Computed values

Within HISS, N on O's site in amorphous Ga2O3 (at an O site originally bonded to Ga at 1.86 Å, Ga at 1.90 Å, Ga at 1.92 Å, Fermi level at the conduction band minimum, against ½N2 and ½O2) (remark: a learned potential made the glass; not checked against measurements, and a related check on crystals missed; one site in one model) is found to have a formation energy (charge +1) of 6.76 eV and a formation energy (charge -1) of 3.12 eV.
interstitial Si in amorphous Ta₂N (relaxation started from the biggest holes in the network, averaged over sites) was studied in PBEsol on r2SCAN geometries (remark: the same calculation in r2SCAN missed its lab check; a learned potential made the glass; the glass settled further at some sites; single hops understate the barrier to diffusion), where its barrier of the easiest single hop equals 2.18 eV and its solution energy at the easiest hop's saddle (against bulk Si) equals 1.46 eV.
adsorbed CH₃O on the (211) surface of rhodium (1.07 nm² surface supercell) was studied in rev-vdW-DF2 (remark: the surface itself rearranges; may be far too high, as forms that rebuild the surface were set aside), where its work function (14.1 per nm²) equals 3.93 eV and its mean Bader charge per adsorbate (14.1 per nm²) equals -0.41 e.
an isolated neutral O–Si atom pair (lowest state found, classical two-body scattering using the repulsive portion of V(R), COM collision energy) was studied in scalar-relativistic ωB97M-V (remark: not checked against measurements), where its momentum-transfer cross section (at 100 eV) equals 2.03 Å², its momentum-transfer cross section (at 300 eV) equals 1.06 Å², its momentum-transfer cross section (at 1000 eV) equals 0.443 Å² and its momentum-transfer cross section (at 3000 eV) equals 0.174 Å².
an O vacancy in amorphous In-Ga-Zn oxide (In:Ga:Zn = 2:1:2) (Fermi level at the conduction band minimum, against ½O2) was studied in r2SCAN (remark: a learned potential made the glass; not checked against measurements), where its standard deviation over sites of the formation energy (charge +2) equals 0.63 eV.
Pca2₁ HfO₂ with 6.25% Ce on the cation sites ((111) film, 0% biaxial strain, one Hf₃₀Ce₂O₆₄ SQS, lowest-barrier unconstrained switching path found, 32 f.u.) was studied in r2SCAN (remark: not checked against measurements), where its switching barrier equals 60.7 meV per formula unit.
Within scalar-relativistic Hartree-Fock, an isolated neutral Tc–Tl atom pair (lowest-energy state found, separate α and β spatial orbitals) (remark: unlike r2SCAN's) is found to have a net number of unpaired spins (0.4 Å apart) of 4, a net number of unpaired spins (0.5 Å apart) of 0.00, a net number of unpaired spins (0.8 Å apart) of 2, a net number of unpaired spins (0.9 Å apart) of 2, a net number of unpaired spins (1 Å apart) of 2 and a net number of unpaired spins (1.2 Å apart) of 2.
An H atom (of a hydroxyl; nearest O at 0.969 and 2.35 Å; its O has In at 2.12 Å (which has 5 O), In at 2.19 Å (6 O)) at an O vacancy holding two H (charge +2; as one H on metal and a hydroxyl; the missing O was bonded to 2 In and 1 Ga; nearest metals Ga at 1.8 Å, In at 2.3 Å, In at 2.4 Å, Ga at 3.2 Å and In at 3.4 Å) in low-density amorphous InGaZnO₄ (5.24 g/cm³) was studied in LAK on r2SCAN geometries (remark: such values missed their lab check, which had only other elements; a learned potential made the glass), where its quadrupole coupling C_Q of ²H equals 0.291 MHz and its field-gradient asymmetry η equals 0.07.
The reaction [C3H7O]* + Hf(NMe2)4 → NMe2* + [C3H7O]Hf(NMe2)3 (Hf(NMe2)4 = tetrakis(dimethylamido)hafnium) at a full inhibitor layer of isopropanol (bound by iPrOH → C3H7O* + ½ H2; 4.0 per nm²), less one molecule per cell, on W(110) (clean surface) (1.48 nm² supercell, gas pressure 10 Pa) was studied in transition-state theory on optB88-vdW//r2SCAN+rVV10 (remark: not checked against measurements; from a constrained structure, not a true saddle; with estimated vibrations), where its log10 of the rate constant of the reaction from the adsorbed state in s⁻¹ (250 °C) equals -4.2.
Within HISS, a Ni-for-In substitution in cubic In₂O₃ (6-coordinate In site, mean In–O bond length 2.18 Å, spin-only moments 1 μB (charge 0) and 2 μB (charge -1)) (remark: such values missed their lab check) is found to have a vertical emission energy if radiative (electron capture at charge 0) of 0.63 eV and a vertical photoionization energy (electron release from charge -1) of 3.08 eV.
Re on Al's site in α-Al2O3 (space group R-3c) (in the growth that favours it most, with chemical potentials relative to the elements of 0 eV for Re and -4.57 eV for Al) was studied in r2SCAN with HSE06 band edges (remark: an unsure finite-size correction; not checked against measurements), where its formation energy with Fermi level at valence band top (charge +4) equals -5.45 eV and its formation energy with Fermi level at valence band top (charge +3) equals -4.72 eV.
MoO2Cl2 adsorbed on a full inhibitor layer of thiophene (bound by thiophene → C4H3S* + ½ H2; 3.9 per nm²) on clean TiN(100) surface (1.78 nm² supercell, gas pressure 10 Pa) was studied in transition-state theory on r2SCAN+rVV10 (remark: not checked against measurements; its electronic state is in doubt; with estimated vibrations), where its log10 of the equilibrium fractional coverage by the intact molecule, ignoring reactions (400 °C) equals -1.4.
Hf₂Pd₂In (space group P4/mbm) (DFT-r2SCAN optimised crystal structure) was studied in PBEsol + Boltzmann transport with a constant mean free path (remark: the same calculation in r2SCAN missed its lab check; so anisotropic that a polycrystal's value can lie far from the mean), where its apparent carrier density from the size of the mean Hall coefficient at 295 K equals 3.24 ×10²² cm⁻³ and its Hall mobility at 295 K per nm of mean free path equals 1.18 cm²/(V s).
Within PBEsol (partly with r2SCAN force constants) + T-matrix and Boltzmann transport, a Sn-for-In substitution in InAs (defect charge +1, concentration 1e20 cm⁻³, carrier-phonon scattering not included) (remark: the same calculation in r2SCAN missed its lab check on dopants that give free carriers; the defect's scattering is probably a little low; the host's gap nearly or wholly closes in this functional) is found to have a lattice thermal conductivity at 300 K (free paths limited by boundaries to 20 nm) of 3.01 W/(m K), a lattice thermal conductivity at 300 K (free paths limited by boundaries to 100 nm) of 6.41 W/(m K) and a lattice thermal conductivity at 300 K (free paths limited by boundaries to 1000 nm) of 12.8 W/(m K).
gaseous MoCp(CO)2 (name: dicarbonyl(cyclopentadienyl)molybdenum) was studied in binary-encounter-Bethe (BEB) theory on Hartree-Fock orbitals with an ωB97M-V threshold (remark: not checked against measurements; its ionization threshold is unsure; Hartree-Fock's electronic state may differ from DFT's), where its electron-impact ionization rate coefficient (Maxwellian electrons, kT = 2 eV) equals 1.1e-15 m³/s, its electron-impact ionization rate coefficient (Maxwellian electrons, kT = 3 eV) equals 6.5e-15 m³/s, its electron-impact ionization rate coefficient (Maxwellian electrons, kT = 5 eV) equals 3.3e-14 m³/s and its electron-impact ionization rate coefficient (Maxwellian electrons, kT = 10 eV) equals 1.5e-13 m³/s.
Within r2SCAN, the Σ3 (110)/(114)[1-10] asymmetric tilt grain boundary in diamond-cubic C (remark: from thin grains and few k-points, so it can be tenths of an eV off; the two grains' band edges are offset, which narrows the gap; may depend on the cell's size) is found to have a theoretical band gap of 1.84 eV.
Within ωB97M-V//ωB97X-D3(BJ), the gas-phase dissociative electron attachment e⁻ + GaMeBr → GaBr⁻ + CH3 (remark: not checked against measurements) is found to have a thermochemical threshold energy at 0 K of 0.55 eV.
Within RPBE on rescaled rev-vdW-DF2 geometries, a single S dopant replacing a host atom 1.4 Å under the Mo(100) surface (optimized geometry has S off its nominal site) (remark: the same calculation in rev-vdW-DF2 missed its lab check on pure metals; metastable, as a structure with a displaced host atom lies over 1 eV lower) is found to have a substitution energy (S taken from gaseous H2S minus H2, Mo returned to solid Mo) of 1.14 eV and a segregation energy (from the like site 4.6 Å deep, negative if this site is favored) of -1.05 eV.
the aqueous cleavage of the Si-O bond of Si(OH)2F-OSi(OH)3 (a cluster model of SiO2) by water (helped by acetic acid) (3 further explicit waters, etchant at 1 mol/L, associative path) was studied in r2SCAN-D4/SMD//B3LYP-D4 (remark: this method missed its lab check), where its Gibbs energy of the product complex relative to the separated reactants (25 °C) equals 12.1 kJ/mol.
Within r2SCAN on r2SCAN+rVV10 geometries, 2H-WSe₂ (space group P63/mmc) with N replacing 2.08% of the Se atoms (6.7×10²⁰ cm⁻³) (bulk layered structure, periodically repeated neutral impurities, r2SCAN+rVV10 lattice of the pure host, spin-orbit coupling not included) (remark: not checked against measurements; its carriers are neither clearly free nor bound) is found to have a shift of the conduction band edge on doping (aligned at the host's cores) of 0.071 eV, a spectral weight kept by the conduction band edge of 93 %, a share of the conduction band edge on N of 0.2 % and a spin splitting of the conduction band edge (minority minus majority) of 0.007 eV.
Within optB88-vdW//rev-vdW-DF2, the reaction IrCp(CO)2* → Ir(cyclo[CCHCHCHCH])(CO)2* + H* on Ir(211) (remark: this method puts whole depositions too far uphill; a pose with a barely broken bond is lower) is found to have a reaction energy (each species adsorbed separately) of -0.65 eV.
Within optB88-vdW//r2SCAN+rVV10, the reaction HfCl4 → HfCl3* + Cl* at a full inhibitor layer of 1-hexyne (bound by BuCCH → C6H9* + ½ H2; 6.3 per nm²), less one molecule per cell, on Ru(0001) (clean surface) (1.57 nm² surface unit cell) (remark: not checked against measurements; from a constrained structure, not a true saddle; the top may be a constrained point on the way into the layer) is found to have a transition-state energy (relative to the separated reactants) of 0.86 eV, an activation barrier (from the adsorbed state) of 1.35 eV and a shift of the transition-state energy by the inhibitor (inhibited less uninhibited surface, each at its best site) of 3.10 eV.
the [WO(OH)(H₂O)₄]2+ cation in aqueous media (octahedral, S = 1/2) was studied in ωB97M-V/SMD//B3LYP-D4 with 12 explicit outer waters, where its mean total intrinsic atomic orbital charge on the outer waters equals 0.78 e.
Within PBEsol, monoclinic HfO₂ (P21/c) alloyed with Y and Nb at 3.12% and 3.12% of the metal sites, respectively (fully relaxed, single Hf₃₀YNbO₆₄ SQS) (remark: not checked against measurements) is found to have a mean optical permittivity of 5.00.